{"formula": "amorphous gallium zinc oxide with an atomic Ga:Zn ratio of 1:1", "case": "O atom (bonded to 3 Ga; 3.57 Å from the defect) at interstitial H (charge -1; as a hydroxyl; nearest metals Zn at 2.4 Å, Zn at 2.5 Å, Ga at 2.6 Å, Zn at 2.7 Å and Ga at 2.9 Å)", "xc": "r2SCAN", "remark": "not checked against measurements; a learned potential made the glass; metals trap two of the electrons; without the cell's charged background, about 0.2 eV higher per unit of positive charge; with the core hole its sign may differ", "initial-state O 1s binding-energy shift (relative to its element's mean in the defect-free film) [eV]": 0.33, "initial-state O 1s binding-energy shift (relative to the same atom without the defect) [eV]": 0.09}
{"formula": "4H-SiC", "sg": "P63mc", "case": "Be on C's site, 4H polytype, charge +3, spin 1/2, on the quasi-cubic site of C, about C1 symmetry, nucleus: Be with 3 C at 1.83 to 1.84 Å and 6 Si at 2.24 to 2.37 Å, part of the defect, 3.9 Å from the atom with the most spin", "xc": "PBEsol on HSE06 geometries", "isotropic ⁹Be hyperfine coupling a [MHz]": -10.2, "axial ⁹Be hyperfine coupling b (A∥ = a + 2b) [MHz]": -1.50, "quadrupole coupling eQVzz/h of ⁹Be [MHz]": -0.23, "net spin on the atom (in its Voronoi cell) [electrons]": 0.095}
{"formula": "MgO (magnesium monoxide)", "case": "F_O–Ga_Mg, charge +1, spin 1/2, about C4v symmetry, nucleus: O with 1 Ga at 1.94 Å and 5 Mg at 2.15 Å, 1.94 Å from the atom with the most spin", "xc": "HSE06", "remark": "this charge is never the stable one", "net p spin on the atom (in its PAW sphere) [electrons]": 0.015}
{"formula": "surface reaction WO₂Cl₂_ad → WOCl₂_ad + O_ad on Si-terminated WSi₂(112) (tetragonal phase) in the presence of 5.6 coadsorbed I per nm²", "case": "surface cell area 1.24 nm²", "xc": "harmonic transition-state theory on RPBE//rev-vdW-DF2", "remark": "the surface itself rearranges; the layer rearranges into a lower form than its reference; an adsorbed state may be short-lived; counts from the reactant's rearranged layer; the top may be too high, as its layer is in a higher form than the reactant's; may include a further rebuilding of the surface; may be too fast, as any rise to the separated fragments isn't counted; the reactant is unbound in this method, so this means little", "log10 of the forward rate constant in s⁻¹ (200 °C)": 5.7, "log10 of the forward rate constant in s⁻¹ (300 °C)": 7.0, "log10 of the forward rate constant in s⁻¹ (400 °C)": 7.9}
{"formula": "single Au atom adsorbed on the Rh(111) surface at a biaxial tensile strain of 3%", "xc": "transition-state theory on r2SCAN+rVV10 with PBEsol's prefactor", "remark": "not checked against measurements; the slab's magnetism may be an artefact; only a scale, as the barrier is under 3 kT", "rate per path of hopping in the easiest direction (400 °C) [s⁻¹]": 1.1e+11}
{"formula": "Mo(110) with 10.7 × 10¹⁴ Cl atoms/cm² adsorbed onto its 0.5 ML (2×1) phase of threefold-hollow O", "case": "removal of one surface atom as MoO2Cl2(g), 1.12 nm² surface cell", "xc": "RPBE//r2SCAN+rVV10", "remark": "not checked against measurements; a rebuilt layer, which a real surface needn't reach; an upper bound", "removal energy (at the easiest site found, with any ligands taken from the surface) [eV]": 1.03}
{"formula": "amorphous In-Ga-Zn oxide (In:Ga:Zn = 4:1:1)", "case": "Zn atom (bonded to 5 O; 3.54 Å from the defect) at interstitial H (charge -1; as a hydroxyl; nearest metals In at 2.6 Å, In at 2.7 Å, In at 2.7 Å, In at 2.7 Å and In at 2.7 Å)", "xc": "LAK on r2SCAN geometries", "remark": "such values missed their lab check; a learned potential made the glass; the structure isn't a minimum in HSE06; it may ionize in a larger cell; metals trap two of the electrons, and in HSE06 such forms are almost never as stable as charge +1", "quadrupole coupling C_Q of ⁶⁷Zn [MHz]": -19.5}
{"formula": "hydroxylated monoclinic HfO2(-111), with 2.3 terminal OH and 2.3 bridging OH per nm²", "case": "band of the O-H stretch of hydrogen-bonded OH bonded to two Hf (the higher in wavenumber of 2 such; one mode per cell) at the reacting site after the step O-H* + MoF6 → O-MoF5* + HF, 1.3 nm² cell", "xc": "rev-vdW-DF2", "remark": "not checked against measurements; other bonds also changed, which the equation doesn't show; the product may have lower forms", "infrared intensity (per cell, field normal to the surface) [km/mol]": 68}
{"formula": "Ga vacancy containing 2 extra H near the interface of an amorphous Al₂O₃ film on amorphous InGaZnO₄", "case": "at a depth of 2.2 Å in amorphous InGaZnO₄ from interface 1", "xc": "TASK", "remark": "one site in one model; one charge is only metastable; the glass itself may hold the carrier; includes a wider rearrangement of the stack; a broken-symmetry spin state; the same calculation in HSE06 missed its lab check", "transition level above valence band of amorphous InGaZnO4 (+4/+3) [eV]": -0.83}
{"formula": "Si(100)-(2×1), with one Cl on each dimer atom", "case": "etch step (*Si)2(*SiCl)SiCl + HCl(g) → (*Si)(*SiCl)SiCl2 + *SiH (HCl breaking the Si-Si back bond; doped with As; As in place of a subsurface Si, two bonds from the site), 1.18 nm² cell", "xc": "r2SCAN+rVV10", "remark": "not checked against measurements; a state is metallic, and so sensitive to the k-mesh", "adsorption energy before reaction (negative if bound) [eV]": -0.17, "reaction energy (from the separated reactants to the product, at the best site found) [eV]": 0.14}
{"formula": "a-SiO₂ terminated by OSi(CH3)3 (2.1 nm⁻²) and OH (2.1 nm⁻²)", "case": "O atom (in O2; bonded to O, and to Si of the surface) of reacted O2 (turned into CH3O2 (with CH3 from the slab, on Si)), coverage = 0.69/nm2", "xc": "PBEsol ΔSCF on r2SCAN+rVV10 geometries", "remark": "not checked against measurements; one small patch, and a learned potential made the glass; the surface is metastable, as it has a lower form; other products may be lower", "core-level O 1s binding-energy shift (relative to O bonded to 2 H in gaseous H2O) [eV]": -2.24}
{"formula": "H₂O + Si(OH)₂(CF₃)(OSiH₃) → SiH₃(OH) + Si(OH)₃(CF₃) (in water)", "case": "un-ionized molecules at 1 M in pure water, without explicit solvation", "xc": "PBE0-D3(BJ)/SMD//B3LYP-D4", "remark": "checked against only a few measurements", "Gibbs energy of reaction at 25 °C [kJ/mol]": 3.3}
{"formula": "HCOOH(ad) → HCOO(ad) + H(ad) on EtCp/Ir(211) (EtCp precoverage 1.6 × 10¹⁴ cm⁻²)", "case": "surface cell area 1.82 nm²", "xc": "rev-vdW-DF2", "remark": "this method missed its lab check on clean surfaces' barriers; any barrier to entering the layer is left out", "energy of the transition state relative to the gas-phase reactant [eV]": -0.98}
{"formula": "bixbyite indium sesquioxide", "case": "Mg_In–W_In, charge +2, on the In site with 6 O at 2.18 Å and the In site with 6 O at 2.13 to 2.23 Å, atom: Mg with 6 O at 2.04 to 2.51 Å, part of the defect", "xc": "r2SCAN", "Bader charge of Mg (ground state) [e]": 1.70}
{"formula": "β-Si3N4(0001) with 6.0 NH2 and 6.0 NH per nm²", "case": "reaction N-SiH(NMe2)2* + N → N-Si(NMe2)2* + NH (hydrogen abstraction by a radical; following N-H* + SiH(NMe2)3 → N-SiH(NMe2)2* + HNMe2; the grafted Si is bonded to one NH of the surface), 1.50 nm² cell", "xc": "HSE06-D3(BJ)//r2SCAN+rVV10", "remark": "not checked against measurements; no other adsorption site was searched", "adsorption energy before reaction (negative if bound) [eV]": -0.09}
{"formula": "GaAs (gallium monoarsenide)", "case": "Si_Ga–v_Ga, charge -1, spin 1/2, about C1 symmetry, nucleus: Si with 4 As at 2.35 to 2.41 Å, part of the defect, 4.67 Å from the atom with the most spin", "xc": "DD-PBE0 on HSE06 geometries", "net spin on the atom (in its Voronoi cell) [electrons]": 0.000}
{"formula": "transition state of the gas-phase oxidative addition Rh(Me-amd)(CO) + CH4 → RhH(Me-amd)(CH3)(CO)", "case": "singlet path; Me-amd: N,N'-dimethylacetamidinate", "xc": "ωB97X-D3(BJ)", "magnitude of the imaginary frequency [cm-1]": 602, "total Hirshfeld charge on the first reactant's atoms [e]": 0.08}
{"formula": "monoclinic zirconium oxide", "case": "C_O–Cl_O, charge -2, spin 1/2, on the O site with 4 Zr at a mean 2.21 Å and the O site with 3 Zr at a mean 2.09 Å, about C1 symmetry, nucleus: Zr with 7 O at 2.06 to 2.29 Å, 5.55 Å from the atom with the most spin", "xc": "DD-PBE0 on HSE06 geometries", "remark": "hardly checked against measurements for such a metal; much of the isotropic part may be the PAW potential's error; the isotropic part is numerically unsure by about 3 MHz; the orbital term is left out, and may be large; the isotropic part lacks core polarization", "isotropic ⁹¹Zr hyperfine coupling a [MHz]": -5.66}
{"formula": "TiN (titanium(III) nitride)", "sg": "Fm-3m, cubic", "case": "Rh diffusion via vacancies, on the N sublattice, in a pair with one N vacancy", "xc": "r2SCAN", "magnetic moment of Rh (in the lowest state) [μB]": 0, "relaxation volume (in the lowest state) [Å³]": 13.2, "shortest Rh-Ti distance (in the lowest state) [Å]": 2.32}
{"formula": "bare AlN(10-10) facet", "case": "reaction TiCl4 → TiCl3* + Cl* (dissociative adsorption), 0.93 nm² surface cell", "xc": "HSE06-D3(BJ)//r2SCAN+rVV10", "remark": "not checked against measurements; other bonds change too", "reaction energy (from the separated reactants to the product) [eV]": -4.64}
{"formula": "amorphous In-Zn oxide (In:Zn = 5:1)", "case": "O atom (bonded to 4 In; 2.99 Å from the defect) (the lower in shift of 2 such) at an O vacancy with one H 2.8 Å away (charge -1; as H on metal; the missing O was bonded to 2 In and 1 Zn; the metals nearest to the vacant site are In at 1.8 Å, Zn at 1.9 Å, In at 2.5 Å, Zn at 2.7 Å and In at 3.6 Å)", "xc": "r2SCAN", "remark": "not checked against measurements; a learned potential made the glass; it may ionize in a larger cell; metals trap two of the electrons, and in HSE06 such forms are almost never as stable as charge +1; without the cell's charged background, about 0.2 eV higher per unit of positive charge; with the core hole its sign may differ", "initial-state O 1s binding-energy shift (relative to its element's mean in the defect-free film) [eV]": -0.28, "initial-state O 1s binding-energy shift (relative to the same atom without the defect) [eV]": -0.02}
{"formula": "CH₃CNC(CH)CH₂ on Al/Cu-terminated θ-CuAl₂(101)", "xc": "optB88-vdW//rev-vdW-DF2", "remark": "the same calculation in rev-vdW-DF2 missed its lab check", "formation energy (against CH4(g), NH3(g) and H2(g)) [eV]": 5.99}
{"formula": "clean hexagonal La₂O₃(0001)", "case": "Si atom (bonded to N and 3 C; one of 2 alike) of intact adsorbed SiMe3(NHSiMe3), coverage = 0.83/nm2", "xc": "r2SCAN ΔSCF on r2SCAN+rVV10 geometries", "remark": "not checked against measurements; a little less sure, as it converged slowly", "core-level Si 2p3/2 binding-energy shift (relative to Si bonded to N and 3 C in gaseous SiMe3(NHSiMe3)) [eV]": -0.43, "final-state (screening) part of the Si 2p3/2 shift (relative to Si bonded to N and 3 C in gaseous SiMe3(NHSiMe3)) [eV]": -0.91}
{"formula": "bare Ge(111)-(2×2) surface with adatoms", "case": "reaction GeH3C4H9(g) → GeH2C4H9* + H* (dissociative adsorption; GeH2C4H9 goes to the Ge adatom and H to the Ge rest atom) at an adatom and the nearest rest atom (bare Ge and bare Ge), 1.66 nm² surface cell", "xc": "RPBE//r2SCAN+rVV10", "remark": "not checked against measurements", "adsorption energy before reaction (negative if bound) [eV]": 0.33, "reaction energy (from the separated reactants to the product) [eV]": -0.32}